First-principles data

- tetragonal LaAg2GeSi (I4mm), biaxially strained by +1.2% in the (001) plane: r²SCAN-L cell volume per atom 20.8 Å^3/atom
- C11b Cr2Al (I4/mmm): TM cell volume per atom 12.2 Å^3/atom
- tetragonal YTi2InC (P4/mmm): WC cell volume per atom 17.6 Å^3/atom
- rhombohedral CsBa2O6At (R-3): BEEF-vdW cell volume per atom 20.7 Å^3/atom
- tetragonal CdZn2STe2 (I-4m2): HSE06 cell volume per atom 27.6 Å^3/atom
- monoclinic AlGa3P2Sb2 (C2), biaxially strained by -1% in the (100) plane: PET-OMAD-S (machine-learned potential) cell volume per atom 23.7 Å^3/atom
- BaSeSO6 (R3): optPBE-vdW cell volume per atom 21.8 Å^3/atom
- orthorhombic Ca2IrCuN2 (Pmmm): MACE-MPA-0 (machine-learned potential) cell volume per atom 16.1 Å^3/atom